Relaxed structures from a DFT study of O on C's site at the threading edge (a-type) dislocation in SiC (P63mc)

They can include metastable forms and reference structures, such as a clean host or a free molecule. Learned potentials proposed many of the starting structures, and made any amorphous part.

The defect in the dipole's cell (C239OSi240), relaxed in r2SCAN:
480
Lattice="13.9724 -16.1839 0.0157 16.7774 16.1839 -0.0009 0 0 10.0766" pbc="T T T"
Si 3.013 -3.284 0.007
Si 8.893 -3.341 0.01
Si 11.834 -3.201 0.009
Si 24.612 -3.061 0.013
Si 9.916 -0.522 0.007
Si 12.903 -0.442 0.006
Si 15.901 -0.381 0.014
Si 26.602 -0.415 0.019
Si 4.059 2.118 0.011
Si 7.633 2.109 0.023
Si 22.601 2.511 0.049
Si 19.742 2.6 0.012
Si 24.198 5.039 0.012
Si 18.162 5.116 0.007
Si 21.18 5.134 0.009
Si 16.827 13.035 0.002
Si 13.773 13.069 0
Si 4.805 -0.78 0.079
Si 7.101 -0.807 0.112
Si 23.567 -0.346 0.052
Si 18.882 -0.224 0.065
C 5.955 -3.486 1.85
C 19.755 2.478 1.839
C 14.867 -13.962 1.9
C 10.439 -11.255 1.891
C 13.508 -11.27 1.898
C 16.638 -11.297 1.907
C 8.994 -8.612 1.886
C 12.039 -8.607 1.893
C 15.12 -8.577 1.9
C 18.236 -8.535 1.905
C 21.329 -8.505 1.908
C 7.478 -6.029 1.877
C 10.495 -5.972 1.888
C 13.522 -5.903 1.895
C 16.612 -5.823 1.897
C 19.762 -5.671 1.91
C 22.893 -5.702 1.904
C 8.895 -3.373 1.885
C 3.028 -3.279 1.889
C 11.834 -3.226 1.897
C 14.86 -3.161 1.898
C 24.652 -3.074 1.907
C 17.991 -3.023 1.901
C 21.388 -2.809 1.893
C 7.282 -0.762 1.939
C 4.675 -0.688 1.928
C 1.853 -0.497 1.875
C 10.005 -0.543 1.885
C 12.919 -0.451 1.889
C 15.89 -0.388 1.897
C 26.612 -0.418 1.903
C 29.633 -0.447 1.898
C 23.608 -0.322 1.904
C 18.811 -0.106 1.854
C 4.118 2.102 1.897
C 7.495 2.065 1.905
C 10.749 2.223 1.894
C 13.843 2.306 1.883
C 25.531 2.305 1.883
C 28.544 2.251 1.893
C 16.808 2.412 1.867
C 22.584 2.432 1.902
C 5.819 4.837 1.893
C 8.965 4.906 1.9
C 12.085 4.987 1.891
C 15.141 5.041 1.882
C 24.19 4.999 1.887
C 18.162 5.072 1.88
C 21.183 5.086 1.878
C 22.72 7.617 1.879
C 10.46 7.697 1.892
C 13.56 7.701 1.887
C 16.616 7.699 1.884
C 19.655 7.662 1.879
C 21.201 10.194 1.875
C 18.185 10.311 1.884
C 12.066 10.389 1.887
C 15.149 10.365 1.886
C 16.834 13.02 1.888
C 13.791 13.055 1.89
Si 13.238 -14.861 2.528
Si 11.935 -12.162 2.526
Si 15.031 -12.177 2.524
Si 10.503 -9.499 2.526
Si 13.571 -9.489 2.526
Si 16.677 -9.475 2.525
Si 19.789 -9.481 2.524
Si 8.995 -6.876 2.525
Si 5.945 -6.847 2.522
Si 12.026 -6.841 2.525
Si 15.093 -6.774 2.524
Si 18.217 -6.674 2.524
Si 21.324 -6.631 2.527
Si 4.451 -4.269 2.516
Si 7.448 -4.311 2.516
Si 10.409 -4.221 2.523
Si 13.395 -4.119 2.524
Si 16.494 -4.014 2.522
Si 26.159 -4.01 2.534
Si 22.965 -3.851 2.53
Si 19.724 -3.762 2.531
Si 5.97 -1.785 2.512
Si 8.71 -1.626 2.522
Si 3.197 -1.516 2.535
Si 11.536 -1.44 2.521
Si 14.499 -1.374 2.519
Si 28.058 -1.353 2.534
Si 25.002 -1.307 2.542
Si 17.591 -1.23 2.503
Si 21.856 -0.928 2.538
Si 5.722 0.971 2.47
Si 9.264 1.181 2.505
Si 2.389 1.254 2.505
Si 12.405 1.325 2.513
Si 15.429 1.394 2.51
Si 23.981 1.444 2.52
Si 26.962 1.354 2.528
Si 18.34 1.536 2.485
Si 4.216 3.925 2.5
Si 7.413 3.909 2.5
Si 10.575 4.031 2.51
Si 13.66 4.097 2.513
Si 25.663 4.064 2.523
Si 16.676 4.16 2.511
Si 19.692 4.212 2.514
Si 22.654 4.161 2.534
Si 8.92 6.748 2.514
Si 24.23 6.733 2.525
Si 12.024 6.792 2.516
Si 15.093 6.809 2.517
Si 18.133 6.813 2.521
Si 21.181 6.805 2.522
Si 19.669 9.389 2.521
Si 10.474 9.525 2.514
Si 13.591 9.483 2.518
Si 16.647 9.455 2.52
Si 15.275 12.136 2.52
Si 18.278 12.062 2.522
Si 17.091 14.797 2.518
Si 21.133 1.418 2.559
C 5.953 -1.874 4.329
C 13.279 -14.867 4.428
C 11.953 -12.17 4.422
C 15.047 -12.182 4.424
C 10.509 -9.509 4.417
C 13.579 -9.496 4.422
C 16.682 -9.479 4.428
C 19.791 -9.498 4.433
C 5.943 -6.854 4.403
C 8.997 -6.889 4.408
C 12.025 -6.853 4.416
C 15.09 -6.779 4.425
C 18.217 -6.685 4.432
C 21.325 -6.65 4.435
C 4.445 -4.297 4.388
C 7.45 -4.342 4.393
C 10.407 -4.248 4.406
C 13.377 -4.132 4.419
C 16.482 -4.019 4.427
C 26.181 -4.014 4.434
C 22.984 -3.899 4.444
C 19.728 -3.778 4.44
C 8.743 -1.706 4.401
C 3.239 -1.538 4.408
C 11.506 -1.468 4.415
C 14.475 -1.395 4.413
C 28.096 -1.364 4.427
C 17.575 -1.258 4.406
C 25.028 -1.308 4.431
C 22 -1.209 4.372
C 5.663 1.054 4.417
C 9.24 1.179 4.423
C 2.422 1.257 4.417
C 12.356 1.313 4.418
C 26.994 1.345 4.424
C 15.378 1.384 4.414
C 23.994 1.42 4.41
C 21.076 1.548 4.416
C 18.273 1.603 4.391
C 4.218 3.932 4.411
C 7.404 3.88 4.415
C 10.562 4.017 4.414
C 13.642 4.082 4.413
C 25.672 4.051 4.418
C 16.655 4.163 4.407
C 19.662 4.245 4.397
C 22.656 4.162 4.41
C 8.915 6.73 4.417
C 24.231 6.728 4.41
C 12.02 6.779 4.416
C 15.087 6.804 4.411
C 18.122 6.818 4.404
C 21.178 6.807 4.401
C 19.666 9.381 4.399
C 10.481 9.507 4.42
C 13.598 9.477 4.415
C 16.651 9.452 4.407
C 15.299 12.128 4.411
C 18.295 12.052 4.401
C 17.136 14.781 4.413
Si 14.891 -13.969 5.047
Si 10.447 -11.268 5.046
Si 13.519 -11.28 5.044
Si 16.642 -11.304 5.04
Si 8.996 -8.623 5.045
Si 12.041 -8.618 5.045
Si 15.12 -8.584 5.043
Si 18.237 -8.549 5.044
Si 21.328 -8.522 5.045
Si 7.476 -6.047 5.043
Si 10.491 -5.99 5.044
Si 13.513 -5.913 5.043
Si 16.606 -5.829 5.044
Si 19.76 -5.695 5.04
Si 22.907 -5.731 5.048
Si 5.951 -3.533 5.047
Si 8.887 -3.43 5.049
Si 3.052 -3.294 5.035
Si 11.808 -3.244 5.042
Si 14.834 -3.167 5.041
Si 17.983 -3.025 5.041
Si 4.79 -0.707 5.002
Si 12.873 -0.466 5.046
Si 15.863 -0.379 5.035
Si 26.639 -0.425 5.048
Si 23.558 -0.326 5.028
Si 18.786 -0.032 5.043
Si 7.484 2.021 5.037
Si 4.114 2.114 5.022
Si 10.727 2.215 5.037
Si 28.567 2.239 5.048
Si 13.81 2.29 5.039
Si 25.532 2.284 5.049
Si 16.766 2.413 5.045
Si 22.569 2.395 5.028
Si 19.713 2.52 5.036
Si 5.817 4.822 5.03
Si 8.957 4.881 5.026
Si 12.075 4.973 5.033
Si 15.127 5.034 5.037
Si 24.193 4.986 5.044
Si 18.142 5.083 5.033
Si 21.177 5.083 5.032
Si 22.718 7.611 5.041
Si 10.462 7.68 5.032
Si 13.559 7.696 5.036
Si 16.612 7.7 5.037
Si 19.652 7.659 5.038
Si 21.199 10.181 5.04
Si 18.193 10.306 5.036
Si 12.075 10.387 5.037
Si 15.159 10.363 5.037
Si 16.865 13.013 5.037
Si 13.821 13.053 5.036
Si 24.674 -3.067 5.051
Si 21.427 -2.881 5.058
Si 7.261 -1.028 5.099
Si 9.943 -0.562 5.063
Si 1.927 -0.508 5.058
Si 29.682 -0.457 5.055
C 14.88 -13.963 6.942
C 10.445 -11.252 6.932
C 13.512 -11.267 6.934
C 16.633 -11.295 6.936
C 9.002 -8.593 6.925
C 12.04 -8.598 6.931
C 15.118 -8.575 6.937
C 18.235 -8.552 6.943
C 21.329 -8.521 6.945
C 7.481 -6.013 6.918
C 10.489 -5.954 6.926
C 13.515 -5.894 6.933
C 16.61 -5.827 6.941
C 19.751 -5.705 6.942
C 5.951 -3.508 6.909
C 8.862 -3.358 6.915
C 3.044 -3.291 6.905
C 11.801 -3.22 6.926
C 14.842 -3.157 6.932
C 24.623 -3.058 6.947
C 17.988 -3.04 6.94
C 5.131 -0.789 6.875
C 6.764 -0.812 6.89
C 2.051 -0.512 6.939
C 9.784 -0.548 6.94
C 12.836 -0.462 6.93
C 29.706 -0.453 6.941
C 15.867 -0.404 6.914
C 26.635 -0.423 6.934
C 18.914 -0.269 6.907
C 23.568 -0.335 6.907
C 4.114 2.12 6.926
C 7.571 2.097 6.935
C 10.77 2.237 6.933
C 28.558 2.248 6.937
C 13.845 2.302 6.929
C 25.529 2.298 6.936
C 16.833 2.377 6.928
C 22.618 2.519 6.894
C 19.726 2.568 6.924
C 5.827 4.816 6.931
C 8.982 4.917 6.923
C 12.093 4.996 6.925
C 15.148 5.038 6.924
C 24.205 5.032 6.923
C 18.151 5.107 6.914
C 21.177 5.149 6.907
C 22.722 7.648 6.918
C 10.463 7.701 6.929
C 13.563 7.709 6.926
C 16.613 7.717 6.92
C 19.648 7.691 6.914
C 21.197 10.207 6.914
C 18.187 10.324 6.916
C 12.061 10.402 6.93
C 15.154 10.379 6.924
C 16.86 13.025 6.92
C 13.8 13.063 6.924
C 22.881 -5.706 6.95
C 21.315 -2.833 6.962
Si 4.578 -2.499 7.547
Si 19.491 -2.03 7.55
Si 21.196 3.455 7.548
Si 16.531 -13.101 7.569
Si 13.371 -13.045 7.568
Si 11.994 -10.37 7.565
Si 15.087 -10.379 7.564
Si 18.229 -10.41 7.566
Si 8.963 -10.329 7.567
Si 7.485 -7.73 7.564
Si 10.517 -7.711 7.565
Si 13.564 -7.685 7.564
Si 16.66 -7.65 7.564
Si 19.774 -7.579 7.564
Si 22.872 -7.56 7.569
Si 5.955 -5.194 7.564
Si 8.956 -5.105 7.568
Si 11.958 -5.006 7.563
Si 15.013 -4.955 7.562
Si 18.129 -4.856 7.559
Si 24.5 -4.853 7.568
Si 21.311 -4.734 7.568
Si 7.336 -2.551 7.57
Si 10.232 -2.331 7.564
Si 13.235 -2.251 7.561
Si 16.303 -2.183 7.559
Si 26.282 -2.191 7.57
Si 23.104 -2.068 7.571
Si 3.765 0.343 7.567
Si 8.072 0.341 7.586
Si 0.581 0.447 7.561
Si 11.204 0.459 7.568
Si 14.249 0.523 7.563
Si 25.2 0.533 7.568
Si 28.241 0.479 7.571
Si 17.226 0.616 7.561
Si 22.366 0.837 7.601
Si 20.101 0.907 7.563
Si 5.836 2.941 7.568
Si 9.107 3.105 7.556
Si 12.251 3.203 7.559
Si 27.086 3.169 7.568
Si 15.286 3.266 7.563
Si 24.125 3.302 7.568
Si 18.226 3.385 7.563
Si 7.381 5.798 7.552
Si 10.507 5.879 7.553
Si 13.6 5.925 7.556
Si 22.714 5.933 7.562
Si 16.633 5.969 7.557
Si 19.656 5.975 7.56
Si 21.189 8.493 7.56
Si 12.019 8.606 7.555
Si 15.099 8.61 7.557
Si 18.144 8.58 7.557
Si 19.731 11.147 7.557
Si 13.645 11.285 7.555
Si 16.712 11.255 7.556
Si 18.433 13.897 7.556
Si 15.399 13.957 7.555
C 8.958 -10.317 9.449
C 7.483 -7.72 9.444
C 5.958 -5.164 9.435
C 4.522 -2.485 9.429
C 7.393 -2.509 9.436
C 3.58 0.373 9.435
C 8.263 0.382 9.442
C 0.494 0.463 9.443
C 11.302 0.483 9.448
C 17.282 0.617 9.432
C 22.497 0.87 9.407
O 19.854 1.007 9.364
C 15.317 3.283 9.442
C 24.114 3.322 9.447
C 18.245 3.391 9.433
C 21.181 3.429 9.421
C 13.612 5.935 9.45
C 22.708 5.932 9.44
C 16.641 5.974 9.444
C 19.662 5.975 9.44
C 21.193 8.501 9.441
C 15.097 8.615 9.449
C 18.143 8.582 9.445
C 19.718 11.152 9.446
C 18.385 13.91 9.447
C 16.506 -13.089 9.472
C 13.341 -13.033 9.463
C 11.984 -10.359 9.458
C 15.079 -10.369 9.466
C 18.23 -10.406 9.472
C 10.519 -7.7 9.453
C 13.566 -7.674 9.461
C 16.665 -7.639 9.466
C 19.773 -7.562 9.473
C 22.872 -7.55 9.473
C 8.971 -5.089 9.45
C 11.973 -4.988 9.458
C 15.029 -4.941 9.461
C 24.492 -4.855 9.468
C 18.144 -4.83 9.464
C 21.31 -4.717 9.475
C 10.281 -2.305 9.454
C 13.283 -2.232 9.458
C 16.344 -2.165 9.463
C 26.246 -2.189 9.47
C 23.08 -2.083 9.474
C 19.54 -1.944 9.467
C 14.312 0.542 9.451
C 25.176 0.544 9.455
C 28.191 0.491 9.461
C 5.841 2.903 9.467
C 9.137 3.124 9.464
C 12.285 3.221 9.455
C 27.062 3.185 9.453
C 7.382 5.804 9.459
C 10.516 5.892 9.457
C 12.019 8.611 9.453
C 13.63 11.289 9.452
C 16.698 11.263 9.45
C 15.356 13.965 9.451
Si 14.836 -13.956 10.087
Si 13.495 -11.258 10.085
Si 16.619 -11.288 10.086
Si 10.43 -11.241 10.084
Si 8.997 -8.584 10.084
Si 12.036 -8.59 10.083
Si 15.115 -8.565 10.082
Si 18.235 -8.542 10.083
Si 21.328 -8.508 10.086
Si 7.478 -5.995 10.082
Si 10.497 -5.946 10.083
Si 13.524 -5.883 10.082
Si 16.62 -5.81 10.08
Si 19.754 -5.693 10.087
Si 22.882 -5.699 10.084
Si 5.951 -3.446 10.065
Si 14.871 -3.142 10.084
Si 18.011 -3.007 10.083
Si 21.338 -2.834 10.086
Si 1.926 -0.499 10.07
Si 29.643 -0.443 10.09
Si 10.819 2.252 10.079
Si 13.887 2.318 10.075
Si 25.501 2.313 10.081
Si 28.52 2.257 10.085
Si 16.861 2.388 10.072
Si 5.827 4.819 10.07
Si 8.996 4.932 10.077
Si 12.109 5.009 10.075
Si 15.162 5.05 10.075
Si 22.72 7.648 10.081
Si 10.468 7.711 10.072
Si 13.566 7.717 10.074
Si 16.616 7.721 10.078
Si 19.655 7.695 10.08
Si 21.202 10.224 10.079
Si 18.179 10.325 10.078
Si 12.056 10.407 10.072
Si 15.144 10.385 10.076

The defect in the dipole's cell (C239OSi240), relaxed in r2SCAN:
480
Lattice="13.9724 -16.1839 0.0157 16.7774 16.1839 -0.0009 0 0 10.0766" pbc="T T T"
Si 8.999 -8.58 0.009
Si 19.755 -5.718 0.012
Si 3.008 -3.279 0.006
Si 8.899 -3.337 0.009
Si 11.85 -3.199 0.008
Si 24.575 -3.043 0.014
Si 21.312 -2.875 0.013
Si 9.942 -0.524 0.006
Si 16.015 -0.381 0.012
Si 26.511 -0.406 0.017
Si 23.371 -0.298 0.042
Si 4.053 2.111 0.009
Si 7.649 2.101 0.022
Si 24.197 5.043 0.021
Si 18.173 5.109 0.016
Si 19.657 7.704 0.007
Si 22.72 7.661 0.007
Si 21.201 10.234 0.004
Si 16.814 13.038 0.001
Si 13.748 13.078 -0.001
Si 4.804 -0.779 0.076
Si 7.108 -0.806 0.11
Si 19.136 -0.251 0.103
Si 19.762 2.503 0.055
Si 22.618 2.468 0.071
Si 21.184 5.207 0.056
C 5.955 -3.485 1.849
C 14.851 -13.966 1.898
C 10.432 -11.254 1.89
C 13.5 -11.275 1.897
C 16.633 -11.307 1.906
C 8.997 -8.604 1.886
C 12.039 -8.607 1.893
C 15.119 -8.585 1.899
C 18.237 -8.552 1.905
C 21.332 -8.525 1.908
C 7.48 -6.024 1.877
C 10.501 -5.968 1.888
C 13.528 -5.905 1.895
C 16.616 -5.836 1.898
C 19.762 -5.697 1.911
C 22.89 -5.721 1.906
C 8.901 -3.371 1.884
C 3.022 -3.276 1.887
C 11.845 -3.226 1.896
C 14.875 -3.165 1.897
C 24.624 -3.073 1.906
C 18.003 -3.04 1.903
C 21.371 -2.838 1.9
C 7.286 -0.764 1.936
C 4.673 -0.69 1.925
C 1.84 -0.498 1.874
C 10.021 -0.546 1.885
C 12.948 -0.455 1.889
C 15.934 -0.394 1.893
C 26.566 -0.414 1.902
C 29.606 -0.448 1.897
C 23.537 -0.315 1.899
C 18.865 -0.13 1.912
C 4.112 2.096 1.896
C 7.506 2.059 1.904
C 10.773 2.217 1.892
C 28.523 2.25 1.891
C 13.874 2.3 1.881
C 25.505 2.309 1.881
C 16.842 2.405 1.861
C 19.767 2.525 1.865
C 22.572 2.456 1.887
C 5.821 4.823 1.892
C 8.975 4.893 1.9
C 12.099 4.979 1.89
C 15.154 5.038 1.882
C 24.192 5.012 1.887
C 18.163 5.087 1.881
C 21.183 5.096 1.884
C 22.721 7.626 1.88
C 10.465 7.685 1.892
C 13.561 7.699 1.887
C 16.613 7.707 1.884
C 19.653 7.67 1.881
C 21.199 10.2 1.876
C 18.179 10.316 1.883
C 12.056 10.39 1.887
C 15.14 10.371 1.885
C 16.822 13.023 1.887
C 13.77 13.059 1.888
Si 13.219 -14.863 2.525
Si 11.928 -12.164 2.525
Si 15.025 -12.182 2.522
Si 10.506 -9.495 2.525
Si 13.571 -9.493 2.525
Si 16.677 -9.484 2.525
Si 19.791 -9.495 2.524
Si 9.002 -6.867 2.524
Si 5.947 -6.834 2.523
Si 12.032 -6.838 2.525
Si 15.098 -6.779 2.524
Si 18.219 -6.69 2.526
Si 21.324 -6.65 2.529
Si 4.448 -4.261 2.515
Si 7.452 -4.303 2.515
Si 10.418 -4.215 2.522
Si 13.408 -4.118 2.524
Si 16.506 -4.023 2.525
Si 26.136 -4.006 2.533
Si 22.945 -3.866 2.543
Si 19.724 -3.786 2.538
Si 5.971 -1.782 2.51
Si 8.72 -1.622 2.521
Si 3.191 -1.512 2.533
Si 11.558 -1.438 2.52
Si 14.534 -1.375 2.517
Si 24.941 -1.303 2.536
Si 28.021 -1.349 2.531
Si 17.619 -1.249 2.525
Si 5.723 0.969 2.469
Si 9.285 1.18 2.504
Si 2.377 1.252 2.504
Si 12.434 1.32 2.512
Si 15.465 1.384 2.51
Si 23.956 1.435 2.52
Si 26.937 1.351 2.526
Si 18.372 1.522 2.496
Si 4.215 3.917 2.499
Si 7.421 3.9 2.499
Si 10.589 4.022 2.509
Si 13.676 4.088 2.513
Si 25.66 4.066 2.524
Si 16.687 4.151 2.513
Si 19.677 4.231 2.531
Si 22.664 4.176 2.538
Si 8.925 6.735 2.514
Si 24.237 6.748 2.527
Si 12.029 6.783 2.516
Si 15.094 6.807 2.518
Si 18.125 6.825 2.523
Si 21.181 6.828 2.526
Si 19.664 9.401 2.522
Si 10.47 9.514 2.516
Si 13.582 9.485 2.517
Si 16.638 9.463 2.52
Si 15.258 12.143 2.518
Si 18.268 12.069 2.521
Si 17.071 14.8 2.515
Si 21.801 -0.962 2.614
Si 21.12 1.43 2.592
C 5.955 -1.87 4.328
C 13.262 -14.868 4.425
C 11.945 -12.172 4.42
C 15.04 -12.187 4.423
C 10.509 -9.506 4.416
C 13.577 -9.5 4.421
C 16.68 -9.49 4.427
C 19.793 -9.513 4.433
C 9.002 -6.879 4.407
C 12.029 -6.852 4.416
C 5.944 -6.843 4.404
C 15.092 -6.788 4.425
C 18.218 -6.704 4.433
C 21.326 -6.674 4.436
C 4.442 -4.29 4.388
C 7.453 -4.335 4.392
C 10.414 -4.242 4.405
C 13.387 -4.133 4.419
C 16.489 -4.033 4.429
C 26.163 -4.013 4.434
C 19.729 -3.808 4.443
C 8.748 -1.7 4.401
C 3.233 -1.534 4.407
C 11.522 -1.466 4.415
C 14.5 -1.395 4.414
C 28.062 -1.359 4.426
C 17.582 -1.271 4.415
C 24.972 -1.303 4.429
C 21.89 -1.224 4.413
C 5.661 1.048 4.415
C 9.257 1.176 4.422
C 2.412 1.255 4.416
C 12.379 1.308 4.417
C 26.974 1.346 4.421
C 15.405 1.373 4.413
C 23.974 1.42 4.407
C 18.303 1.573 4.391
C 21.091 1.645 4.399
C 4.217 3.924 4.41
C 7.411 3.872 4.414
C 10.575 4.009 4.414
C 13.657 4.073 4.413
C 25.667 4.056 4.417
C 16.669 4.153 4.409
C 22.67 4.2 4.409
C 19.651 4.284 4.402
C 8.921 6.716 4.417
C 24.238 6.748 4.411
C 12.028 6.768 4.416
C 15.091 6.801 4.411
C 18.115 6.834 4.406
C 21.179 6.829 4.404
C 19.663 9.391 4.401
C 10.485 9.485 4.421
C 13.593 9.477 4.415
C 16.644 9.461 4.407
C 15.284 12.135 4.41
C 18.287 12.06 4.401
C 17.118 14.784 4.411
C 22.98 -3.945 4.45
Si 14.88 -13.973 5.046
Si 10.446 -11.266 5.044
Si 13.515 -11.282 5.043
Si 16.64 -11.311 5.039
Si 9.005 -8.609 5.044
Si 12.045 -8.616 5.044
Si 15.122 -8.59 5.043
Si 18.238 -8.561 5.043
Si 21.331 -8.537 5.045
Si 7.481 -6.036 5.042
Si 10.499 -5.982 5.043
Si 13.522 -5.913 5.043
Si 16.612 -5.839 5.044
Si 22.909 -5.755 5.048
Si 19.763 -5.709 5.04
Si 5.952 -3.526 5.046
Si 8.894 -3.423 5.048
Si 3.047 -3.288 5.035
Si 11.821 -3.241 5.041
Si 14.851 -3.171 5.04
Si 24.639 -3.076 5.046
Si 17.995 -3.035 5.043
Si 21.431 -2.893 5.044
Si 4.789 -0.706 5.001
Si 12.902 -0.472 5.044
Si 15.914 -0.399 5.037
Si 23.46 -0.35 5.021
Si 26.593 -0.428 5.045
Si 18.941 -0.108 4.967
Si 7.5 2.019 5.038
Si 4.111 2.111 5.021
Si 10.749 2.209 5.037
Si 28.552 2.236 5.046
Si 13.839 2.279 5.038
Si 25.515 2.281 5.044
Si 16.8 2.388 5.045
Si 22.568 2.423 4.988
Si 19.711 2.536 4.993
Si 5.821 4.812 5.029
Si 8.967 4.871 5.026
Si 12.088 4.963 5.032
Si 15.137 5.026 5.036
Si 24.205 5.01 5.04
Si 18.132 5.1 5.035
Si 21.175 5.105 4.999
Si 22.725 7.628 5.042
Si 10.468 7.666 5.032
Si 13.558 7.692 5.036
Si 16.603 7.71 5.037
Si 19.642 7.674 5.038
Si 21.197 10.192 5.04
Si 18.184 10.316 5.036
Si 12.065 10.384 5.036
Si 15.148 10.37 5.036
Si 16.851 13.017 5.036
Si 13.798 13.056 5.034
Si 7.263 -1.017 5.094
Si 9.958 -0.563 5.063
Si 1.915 -0.507 5.056
Si 29.657 -0.457 5.053
C 14.868 -13.968 6.941
C 10.441 -11.251 6.931
C 13.506 -11.271 6.933
C 16.63 -11.304 6.935
C 9.005 -8.585 6.925
C 12.041 -8.598 6.931
C 15.118 -8.583 6.936
C 18.236 -8.567 6.943
C 21.333 -8.539 6.945
C 7.483 -6.008 6.918
C 10.494 -5.95 6.925
C 13.521 -5.896 6.933
C 16.615 -5.84 6.942
C 19.754 -5.727 6.944
C 5.952 -3.505 6.907
C 8.868 -3.355 6.914
C 3.04 -3.287 6.904
C 11.813 -3.219 6.926
C 14.859 -3.161 6.933
C 18.003 -3.058 6.943
C 24.602 -3.06 6.948
C 5.13 -0.788 6.875
C 6.77 -0.811 6.888
C 2.038 -0.513 6.938
C 9.802 -0.55 6.94
C 12.866 -0.464 6.931
C 29.683 -0.453 6.941
C 15.905 -0.408 6.923
C 26.606 -0.419 6.936
C 18.942 -0.299 6.865
C 23.558 -0.332 6.916
C 4.109 2.114 6.925
C 7.584 2.091 6.935
C 10.792 2.23 6.933
C 28.543 2.245 6.935
C 13.872 2.294 6.929
C 25.516 2.3 6.934
C 16.863 2.366 6.931
C 22.642 2.528 6.901
C 19.721 2.568 6.906
C 5.831 4.803 6.931
C 8.993 4.905 6.922
C 12.107 4.986 6.925
C 15.161 5.032 6.924
C 24.209 5.047 6.924
C 18.154 5.114 6.918
C 21.182 5.172 6.913
C 10.469 7.687 6.929
C 13.565 7.705 6.926
C 16.612 7.722 6.921
C 19.649 7.696 6.917
C 22.722 7.655 6.921
C 21.197 10.213 6.914
C 18.184 10.329 6.917
C 12.055 10.4 6.93
C 15.147 10.383 6.924
C 16.849 13.028 6.92
C 13.782 13.066 6.924
C 22.882 -5.73 6.951
C 21.319 -2.864 6.958
Si 21.19 3.451 7.29
Si 4.578 -2.497 7.546
Si 19.515 -2.049 7.547
Si 17.306 0.586 7.549
Si 22.325 0.824 7.544
Si 20.114 0.874 7.541
Si 16.524 -13.108 7.568
Si 13.359 -13.049 7.566
Si 11.994 -10.369 7.564
Si 15.086 -10.386 7.564
Si 18.231 -10.422 7.565
Si 8.971 -10.318 7.566
Si 7.491 -7.72 7.563
Si 10.524 -7.705 7.564
Si 13.57 -7.687 7.564
Si 16.664 -7.66 7.564
Si 19.778 -7.594 7.565
Si 22.876 -7.576 7.57
Si 5.956 -5.187 7.564
Si 8.962 -5.1 7.567
Si 11.968 -5.003 7.562
Si 15.025 -4.958 7.562
Si 18.137 -4.871 7.562
Si 24.487 -4.858 7.568
Si 21.314 -4.755 7.569
Si 7.34 -2.548 7.568
Si 10.244 -2.331 7.563
Si 13.256 -2.254 7.56
Si 16.331 -2.192 7.559
Si 26.255 -2.192 7.567
Si 23.072 -2.08 7.567
Si 3.758 0.34 7.566
Si 8.086 0.337 7.585
Si 0.563 0.444 7.559
Si 11.231 0.452 7.567
Si 14.294 0.512 7.563
Si 25.161 0.529 7.563
Si 28.212 0.475 7.569
Si 5.84 2.932 7.568
Si 9.124 3.096 7.556
Si 12.277 3.194 7.558
Si 27.075 3.169 7.563
Si 15.315 3.254 7.56
Si 24.135 3.321 7.56
Si 18.238 3.388 7.559
Si 7.388 5.784 7.552
Si 10.518 5.867 7.553
Si 13.609 5.919 7.556
Si 22.729 5.947 7.56
Si 16.632 5.973 7.559
Si 19.643 5.985 7.558
Si 21.188 8.504 7.56
Si 12.018 8.602 7.555
Si 15.094 8.613 7.557
Si 18.139 8.587 7.556
Si 19.727 11.154 7.557
Si 13.632 11.287 7.554
Si 16.703 11.259 7.555
Si 18.424 13.898 7.555
Si 15.381 13.957 7.553
C 8.947 -10.318 9.449
C 7.482 -7.722 9.444
C 5.959 -5.163 9.435
C 8.973 -5.089 9.45
C 4.521 -2.486 9.428
C 7.396 -2.51 9.435
C 3.568 0.367 9.434
C 8.28 0.375 9.441
C 11.338 0.476 9.448
C 17.443 0.618 9.436
C 20.408 0.924 9.439
C 22.041 0.885 9.442
C 27.025 3.185 9.45
C 15.373 3.277 9.441
C 24.053 3.325 9.439
C 18.336 3.393 9.43
C 13.628 5.93 9.45
C 22.699 5.919 9.441
C 16.66 5.973 9.445
C 19.682 5.961 9.44
C 21.194 8.505 9.442
C 15.098 8.617 9.449
C 18.147 8.579 9.445
C 19.716 11.154 9.446
C 16.692 11.263 9.449
C 18.375 13.908 9.446
C 15.337 13.965 9.449
C 14.439 -15.726 9.458
C 16.494 -13.099 9.471
C 13.318 -13.038 9.461
C 11.975 -10.362 9.457
C 15.073 -10.379 9.465
C 18.229 -10.423 9.472
C 10.519 -7.7 9.453
C 13.567 -7.678 9.46
C 16.666 -7.655 9.466
C 19.776 -7.586 9.473
C 22.876 -7.57 9.474
C 11.98 -4.988 9.458
C 15.039 -4.945 9.461
C 18.148 -4.857 9.466
C 21.312 -4.751 9.477
C 24.476 -4.848 9.469
C 10.292 -2.309 9.453
C 13.303 -2.236 9.458
C 16.378 -2.173 9.462
C 26.213 -2.181 9.468
C 23.027 -2.066 9.472
C 19.57 -2.027 9.479
C 14.384 0.535 9.452
C 28.132 0.489 9.46
C 25.04 0.558 9.459
C 5.844 2.89 9.465
C 9.157 3.113 9.464
C 12.321 3.212 9.454
C 7.389 5.785 9.459
C 10.531 5.879 9.457
C 12.019 8.61 9.453
C 13.619 11.295 9.451
O 21.199 3.507 9.577
Si 14.818 -13.962 10.085
Si 13.487 -11.264 10.084
Si 16.615 -11.298 10.086
Si 10.423 -11.241 10.084
Si 12.038 -8.59 10.083
Si 15.116 -8.573 10.082
Si 18.236 -8.558 10.083
Si 21.332 -8.526 10.087
Si 7.48 -5.99 10.082
Si 10.503 -5.942 10.083
Si 13.533 -5.882 10.082
Si 16.626 -5.824 10.081
Si 22.877 -5.716 10.087
Si 5.952 -3.442 10.064
Si 14.896 -3.14 10.083
Si 18.034 -3.031 10.085
Si 1.908 -0.499 10.068
Si 12.957 -0.444 10.082
Si 29.602 -0.443 10.088
Si 10.85 2.244 10.078
Si 13.936 2.308 10.074
Si 25.463 2.308 10.083
Si 28.49 2.253 10.083
Si 16.931 2.371 10.068
Si 5.831 4.805 10.069
Si 9.008 4.92 10.076
Si 12.127 4.999 10.074
Si 15.18 5.043 10.075
Si 10.472 7.699 10.073
Si 13.567 7.715 10.074
Si 16.615 7.723 10.079
Si 18.175 10.33 10.079
Si 12.043 10.412 10.072
Si 15.134 10.39 10.075
